First-principles data

At the Tersoff (force field) level, α-cristobalite SiO2 (P4_12_12) (+2% axial strain along [001] at fixed cross-section) shows a strain energy per atom of 1.132 meV per atom and an axial stress under uniaxial loading (tensile positive) of 1.213 GPa.

At the SevenNet-l3i5 (machine-learned potential) level, Ni3CuAl4 (R-3m) (+2% biaxial strain in the (0001) plane) shows a strain energy per atom of 8.391 meV per atom and a ⟨σ_∥⟩ (tension positive) of 5.338 GPa.

At the MACE-MPA-0 (machine-learned potential) level, Pb2GeSe3 (P-3m1) ((10-10)-plane biaxial strain: +0.5%) shows a strain energy per atom of 0.303 meV per atom and a ⟨σ_∥⟩ (tension positive) of 0.356 GPa.

According to PET-MAD-S 1.6 (machine-learned potential), SnGe (R-3m) (+3% biaxial strain in the (0001) plane, other dimensions held) has a strain energy per atom of 16.71 meV per atom and a ⟨σ_∥⟩ (tension positive) of 2.890 GPa.

At the GFN1-xTB (tight binding) level, CoNiSi4 (cobalt nickel silicide) (R-3m) ((11-20)-plane biaxial strain: -2.4%) shows a strain energy per atom of 9.514 meV per atom and a ⟨σ_∥⟩ (tension positive) of -4.686 GPa.

At the PET-MAD-S 1.6 (machine-learned potential) level, GaAl2N3 (gallium aluminum nitride) (P6_3mc) (sheared by +5.4% between the [1-100] and [0001] axes) shows a strain energy per atom of 10.32 meV per atom and a σ_shear of 5.765 GPa.

At the PET-MAD-S 1.6 (machine-learned potential) level, ordered Hf0.75Zr0.25O2 (I-42m) (uniaxial strain ε = -2% along [001]) shows a strain energy per atom of 4.388 meV per atom and an axial stress under uniaxial loading (tensile positive) of -6.522 GPa.

At the PET-MAD-S 1.6 (machine-learned potential) level, Ru2B3 (ruthenium boride) (P6_3/mmc) ((0001)-plane biaxial strain: +1%) shows a strain energy per atom of 3.560 meV per atom and a ⟨σ_∥⟩ (tension positive) of 6.076 GPa.

According to SevenNet-0 (machine-learned potential), Al5InN6 (aluminum indium nitride) (P-3m1) (sheared by +3.6% between the [1-100] and [0001] axes) has a strain energy per atom of 5.041 meV per atom and a σ_shear of 4.944 GPa.

According to PET-OMAD-S (machine-learned potential), WRe3B8 (tungsten rhenium boride) (Imm2) ((001)-plane biaxial strain: +2.4%) has a strain energy per atom of 24.69 meV per atom and a ⟨σ_∥⟩ (tension positive) of 17.48 GPa.

At the PBE level, WMo2Si6 (C222) (-4.5% biaxial strain in the (001) plane, other dimensions held) shows a strain energy per atom of 98.29 meV per atom and a ⟨σ_∥⟩ (tension positive) of -29.00 GPa.

At the MACE-MPA-0 (machine-learned potential) level, YScNb2O8 (yttrium scandium niobium oxide) (P2) ((001)-plane biaxial strain: +0.75%) shows a strain energy per atom of 0.995 meV per atom and a ⟨σ_∥⟩ (tension positive) of 1.659 GPa.

At the MACE-MPA-0 (machine-learned potential) level, Ti5RuAlC3 (titanium ruthenium aluminum carbide) (R3m) (uniaxial strain ε = +3% along [0001]) shows a strain energy per atom of 9.116 meV per atom and an axial stress under uniaxial loading (tensile positive) of 7.753 GPa.

At the PBEsol level, ordered In0.5Ga0.5P0.5Sb0.5 (Pmm2) (under biaxial strain of +1.6% in the (010) plane, other dimensions fixed) shows a strain energy per atom of 5.418 meV per atom and a ⟨σ_∥⟩ (tension positive) of 2.033 GPa.

At the SevenNet-l3i5 (machine-learned potential) level, K2LiOs2O6 (potassium lithium osmium oxide) (R-3) (uniaxial strain ε = -0.8% along [0001]) shows a strain energy per atom of 0.290 meV per atom and an axial stress under uniaxial loading (tensile positive) of -0.820 GPa.

At the MACE-MPA-0 (machine-learned potential) level, Ta2O5 (Cm) (+4.5% shear strain between [010] and [001]) shows a strain energy per atom of 4.132 meV per atom and a σ_shear of 2.247 GPa.

At the PET-OMat-S (machine-learned potential) level, TaTi3Si4 (tantalum titanium silicide) (Pmmm) ((100)-plane biaxial strain: -0.5%) shows a strain energy per atom of 0.392 meV per atom and a ⟨σ_∥⟩ (tension positive) of -0.862 GPa.

According to PET-OMat-S (machine-learned potential), NbMoAl10 intermetallic (R-3) (uniaxial strain ε = -1% along [0001]) has a strain energy per atom of 0.890 meV per atom and an axial stress under uniaxial loading (tensile positive) of -1.712 GPa.

According to AM05, CuAu-type In0.5Ga0.5As (+3% axial strain along [110] at fixed cross-section) has a strain energy per atom of 5.986 meV per atom and an axial stress under uniaxial loading (tensile positive) of 2.552 GPa.

According to SevenNet-0 (machine-learned potential), cubic perovskite SrHfO3 (uniaxial strain ε = +1.6% along [110]) has a strain energy per atom of 2.534 meV per atom and an axial stress under uniaxial loading (tensile positive) of 3.586 GPa.

At the PBE level, ordered Cs0.5Rb0.5CdF3 (Fm-3m) (uniaxial strain ε = +1% along [111]) shows a strain energy per atom of 0.222 meV per atom and an axial stress under uniaxial loading (tensile positive) of 0.503 GPa.

At the PBE+D3 level, alpha-SnO (P4/nmm) (+1.2% biaxial strain in the (001) plane) shows a strain energy per atom of 2.389 meV per atom and a ⟨σ_∥⟩ (tension positive) of 1.751 GPa.

According to PBEsol, a sheet of ordered WS1.5Se0.5 (-0.5% in-plane uniaxial strain perpendicular to the shortest lattice vector) has a strain energy per atom of 0.378 meV per atom and a uniaxial stress (tension positive) of -0.717 N/m.

According to MACE-MPA-0 (machine-learned potential), PdAuSn8 (C222) (+0.8% uniaxial strain along [010]) has a strain energy per atom of 0.210 meV per atom and an axial stress under uniaxial loading (tensile positive) of 0.331 GPa.

According to r2SCAN, BaPbSn2O6 (Amm2) (-3% biaxial strain in the (100) plane) has a strain energy per atom of 27.96 meV per atom and a ⟨σ_∥⟩ (tension positive) of -11.06 GPa.

At the PET-OMat-S (machine-learned potential) level, In2GaSb2Bi (Imm2) (uniaxial strain ε = -1.5% along [001]) shows a strain energy per atom of 0.813 meV per atom and an axial stress under uniaxial loading (tensile positive) of -0.468 GPa.

At the MACE-MPA-0 (machine-learned potential) level, Ba3IrMn2O9 (barium iridium manganese oxide) (R3m) (under biaxial strain of -4.5% in the (0001) plane, other dimensions fixed) shows a strain energy per atom of 39.62 meV per atom and a ⟨σ_∥⟩ (tension positive) of -11.21 GPa.

According to PET-MAD-S 1.6 (machine-learned potential), ordered PtGe0.375Si0.625 (Pm) (sheared by +1.5% between the [010] and [100] axes) has a strain energy per atom of -0.321 meV per atom and a σ_shear of 0.577 GPa.

According to PBE, NbRu3O8 (niobium ruthenium oxide) (Cmmm) ((100)-plane biaxial strain: -2%) (remark: doubtful) has a strain energy per atom of 16.49 meV per atom.

According to MACE-MPA-0 (machine-learned potential), In2Ga2N3As (Pmm2) ((100)-plane biaxial strain: +1%) has a strain energy per atom of 1.641 meV per atom and a ⟨σ_∥⟩ (tension positive) of 1.607 GPa.

At the PET-MAD-S 1.6 (machine-learned potential) level, VW2N3 (vanadium tungsten nitride) (Amm2) (sheared by +2.25% between the [010] and [100] axes) shows a strain energy per atom of 2.219 meV per atom and a σ_shear of 3.094 GPa.

At the PET-MAD-S 1.6+D3(BJ) (machine-learned potential) level, ordered CdS0.5Te0.5 (R3m) (uniaxial strain ε = +2% along [1-100]) shows a strain energy per atom of 1.553 meV per atom and an axial stress under uniaxial loading (tensile positive) of 0.828 GPa.